Computed values

- hexagonal LaCl$_{3}$, +2.4% biaxial strain in the (0001) plane: PBE volume 28.0 Å³ per atom
- Ni$_{2}$PAs [No. 12], +0.8% biaxial strain in the (100) plane: SevenNet-l3i5 (machine-learned potential) volume 13.5 Å³ per atom